Task: estimate the PBEsol on HSE06 geometries result for As on Si's site in alpha-quartz SiO2 (space group P3221) (charge 0, spin 1/2, about C2 symmetry, nucleus: As with 4 O at 1.74 to 1.82 Å, part of the defect and with the most spin) (remark: this charge is never the stable one; the isotropic part lacks core polarization; in a test radical the isotropic part was over 25% off the all-electron value).
Answer: isotropic ⁷⁵As hyperfine coupling a 3877 MHz and axial ⁷⁵As hyperfine coupling b (A∥ = a + 2b) 67.6 MHz

Q: What does LAK on r²SCAN geometries give for a Ga atom (bonded to 4 O; 3.33 Å from the defect) at interstitial H (charge -1; as H on metal; nearest metals Ga at 1.6 Å, Ga at 2.1 Å, Ga at 3.0 Å, Ga at 3.1 Å and Zn at 3.3 Å) in a-GaZnO (Ga:Zn = 5:1) (remark: such values missed their lab check; a learned potential made the glass; usually not the lowest form at this charge; includes a lasting rearrangement of the glass)?
A: The quadrupole coupling C_Q of ⁷¹Ga is -15.3 MHz.

Q: What does rev-vdW-DF2 give for the reaction RuCp2* → Ru(Cp)* + (Cp)* on Ru(10-15) precovered with 1.8 (Cp) per nm² (1.69 nm² cell) (remark: this method missed its lab check on clean surfaces' barriers; the barrier may be too high, as the path starts above the reactants' lowest state; it binds differently on the clean surface)?
A: The energy of the transition state less that on the clean surface, both relative to the gas is 1.87 eV.

Q: What does r²SCAN+rVV10 give for the reaction B-N + NH3 → B-NH2 + H-N of one molecule with one B-N bond in non-crystalline sp² BN (at one 1.48 Å bond picked for a low transition state, with the attacked B bonded to 3 N, and the leaving N to 3 B at angles of 102° and 143° to the bond) (remark: barely checked against measurements; the glass is a bond-switching model; probably about 0.2 eV too low, to judge by coupled cluster on molecules; the highest of 2 saddles)?
A: The transition-state energy (relative to the free gas and the empty glass) is -1.13 eV and the activation barrier (from the molecule's lowest state beside the bond) is 0.23 eV.

Q: What does r²SCAN-D4//ωB97X-D3(BJ) give for the gas-phase dissociative electron attachment e⁻ + SiBr(NMe2)3 → Si(NMe2)3 + Br⁻ (remark: not checked against measurements)?
A: The thermochemical threshold energy at 0 K is 0.92 eV.

Q: What does hybrid DFT (HSE06) give for the Fe_{In} defect in bixbyite In2O3 (space group #206) (in its lowest form at each charge) (remark: not checked against measurements)?
A: The transition level above valence band (+1/0) is 0.75 eV, the pressure coefficient of the transition level's height above the valence band (+1/0) is 6 meV/GPa and the pressure coefficient of the transition level's depth below the conduction band (+1/0) is 31 meV/GPa.

Task: estimate the HSE06 ΔSCF on r²SCAN geometries result for the nearest metal to an H on metal at an O vacancy holding two H (charge +2) in amorphous indium gallium zinc oxide with an atomic ratio of In:Ga:Zn = 10:1:1 (remark: not checked against measurements; a learned potential made the glass).
Answer: scatter (1σ) of the core-level In 3d binding-energy shift (over 4 sites where that is In) 0.24 eV

Task: estimate the transition-state theory on rev-vdW-DF2//r²SCAN+rVV10 result for the reaction HfCp(NMe2)3 → Hf(C5H5)(NMe2)2* + NMe2* (HfCp(NMe2)3 = (cyclopentadienyl)tris(dimethylamido)hafnium) at a full inhibitor layer of 1-octanethiol (bound by OctSH → C8H17S* + ½ H2; 6.1 per nm²), less one molecule per cell, on bare Cu(111) surface (1.48 nm² cell, gas at 10 Pa) (remark: not checked against measurements; a lower path may exist; a surface atom is drawn up, over an unknown barrier; an inhibitor lifts off the surface, over an unknown barrier; from a constrained structure, not a true saddle; includes a rearrangement of the surface; the final products' energy is unknown; the inhibitors move aside, over an unknown barrier; with estimated vibrations).
Answer: log10 of the net rate per site in s⁻¹, ignoring competing reactions (150 °C) -85.5, log10 of the net rate per site in s⁻¹, ignoring competing reactions (250 °C) -70.2 and log10 of the net rate per site in s⁻¹, ignoring competing reactions (350 °C) -59.8

Q: What does DFT (r2SCAN) give for an O vacancy with added 2 H near the interface of amorphous HfO2 on amorphous InGaZnO4 (5.7 Å into the amorphous HfO2 from interface 1) (remark: one site in one model; a lower structure may be missing; the passivant doesn't stay bonded at the defect; includes a wider rearrangement of the stack; not checked against measurements)?
A: The binding energy (positive if bound) relative to 2 free H atoms (Fermi level at the VBM of amorphous InGaZnO4) is 9.56 eV, the binding energy (positive if bound) relative to 2 free H atoms (Fermi level at mid-gap of amorphous InGaZnO4) is 8.05 eV and the binding energy (positive if bound) relative to 2 free H atoms (Fermi level at the CBM of amorphous InGaZnO4) is 6.54 eV.

Task: estimate the r²SCAN+rVV10 result for Re on Mo's site beside an adatom of H in free-standing monolayer 2H-MoSe2 (remark: the same atoms are lower as another defect; not checked against measurements).
Answer: binding energy (positive if they attract) (between neutral defects) 0.69 eV

Q: What does hybrid DFT (HSE06) give for diffusion of Sc-site B via Sc vacancies in cubic Sc2O3 (space group #206) (path: the lowest for long-range travel, charge -3) (remark: a rival form or path lies close; not checked against measurements)?
A: The lowest principal value of the saddle's elastic dipole less the ground state's orientation average (positive if it expands the crystal) is -9.2 eV, the middle principal value of the saddle's elastic dipole less the ground state's orientation average (positive if it expands the crystal) is -2.6 eV and the highest principal value of the saddle's elastic dipole less the ground state's orientation average (positive if it expands the crystal) is 11.1 eV.

Q: What does r²SCAN ΔSCF on r²SCAN+rVV10 geometries give for an F atom (bonded to Al of the surface; F-surface Al 1.69 Å; one of 2 alike) of reacted SF6 (split into F3S (on N) and 3 × F (on Al)) on clean (10-10) surface of AlN (coverage 1.08 per nm²) (remark: its lab check passed, but had no case like this; other products may be lower)?
A: The core-level F 1s binding energy (from the vacuum level of the adsorbate-free surface, calibrated to one measured line) is 689.78 eV.

Task: estimate the B2GP-PLYP-D3(BJ)//ωB97X-D3(BJ) result for the process LuF(g) + e⁻ → Lu⁺(g) + F(g) + 2e⁻ (remark: not checked against measurements).
Answer: thermochemical threshold energy at 0 K 12.57 eV

Q: What does r²SCAN+rVV10 give for the reaction Si-C + H2O → Si-OH + H-C of one molecule with one Si-C bond in amorphous SiC:H dielectric whose H atomic fraction is 42% (represented by Si40C44H60) (at one 1.9 Å bond picked as typical, with the attacked Si bonded to 4 C, and the leaving C to 2 H and 2 Si at angles of 106°, 108° and 109° to the bond, at the transition state) (remark: the glass is a bond-switching model)?
A: The imaginary wavenumber with the rest of the glass held still is 884 cm-1, the distance from the attacked Si to the leaving C is 2.40 Å, the distance from the attacked Si to the molecule's O is 1.95 Å, the distance from the molecule's O to the transferred H is 1.27 Å and the distance from the leaving C to the transferred H is 1.26 Å.

Task: estimate the CCSD(T)//ωB97X-D3(BJ) result for the gas-phase dissociative electron attachment e⁻ + InMe2I → InMe2⁻ + I (remark: not checked against measurements).
Answer: thermochemical threshold energy at 0 K 1.83 eV

Task: estimate the ωB97M(2)//PBE0-D3(BJ) result for the gas-phase reaction W(CF3)Cl5 → WCl5 + CF3 (remark: spin-orbit coupling is treated only roughly).
Answer: bond dissociation enthalpy at 298 K 94.4 kJ/mol